Simulation summary

* SnHgS₂ in P3m1, Br_S (site 1 of 2), 1 out of 18: r²SCAN+rVV10 ΔE_sub 0.22 eV
* layered perovskite Sr2RuO4 in I4/mmm, K substituting for Sr, 1 in 10: MACE-MPA-0 (machine-learned potential) ΔE_sub 2.65 eV
* delafossite AgAlO₂ in R3̄m, Cr_Al, 1 out of 16: DFT (r2SCAN) ΔE_sub 2.09 eV
* InBi in P4/nmm, S_Bi, 1 out of 16: MACE-MPA-0 (machine-learned potential) ΔE_sub -0.55 eV
* CoTe in P4/nmm, Br substituting for Te, 1 in 16: r²SCAN+rVV10+SOC (remark: doubtful: it includes the strain energy of another functional's geometry) ΔE_sub 0.36 eV
* orthorhombic KNbO₃, Re_Nb, 1 out of 6: hybrid DFT (HSE06) (remark: doubtful: it includes the strain energy of another functional's geometry) ΔE_sub 5.72 eV
* CaNb₆Sn₆ in P6/mmm, Bi_Sn (site 2 of 3), 1 out of 18: hybrid DFT (HSE06) ΔE_sub 0.31 eV
* Ti2W4CN5 in P3m1, Cl substituting for C, 1 in 4: hybrid DFT (HSE06) (remark: doubtful: this method may have relaxed the cell to another structure than the given one) ΔE_sub 1.88 eV